Compound; Symmetry; System; Method; Remark; Mean atomic volume [Å³ per atom]
tetragonal MnIr₃ intermetallic; P4/mmm, No. 123; +0.75% (110) biaxial strain; PET-OMat-S (machine-learned potential); not the ground state; 14.1
rhombohedral ordered Sn₀.₁Ge₀.₃Si₀.₆; R3m, No. 160; -; r2SCAN; -; 22.2